Calculations on AlH(CH3)2 adsorbed on Al-terminated RuAl(100) precovered with 6.5 CH3 per nm² (1.07 nm² cell) with rev-vdW-DF2 yield a net Bader charge on the adsorbate of -0.27 e, a work function change on adsorption of -0.19 eV and a highest harmonic wavenumber of the adsorbate of 3071 cm-1.